Computed values

HSE06 on r2SCAN geometries run on InGaZnO4 (amorphous), O atom (bonded to 3 In; 2.74 Å from the defect) at an O vacancy holding one H (charge -1; as H on metal; the missing O was bonded to 2 In and 1 Ga; nearest metals Ga at 2.1 Å, Ga at 2.3 Å, In at 2.6 Å, In at 2.8 Å and In at 3.5 Å) (remark: such values missed their lab check; a learned potential made the glass; it may ionize in a larger cell; metals trap two of the electrons, and in HSE06 such forms are almost never as stable as charge +1) finished: quadrupole coupling C_Q of ¹⁷O = 5.31 MHz